Simulation summary

| Formula | Space group | Theory | Remark | Alloy formation enthalpy from the Immm parent compounds Sc2Se2Te and Sc2Se2S [meV per atom] |
|---|---|---|---|---|
| Sc4Se4TeS | C2/m | DFT (LDA) | doubtful: it includes the strain energy of another functional's geometry | 26.15 |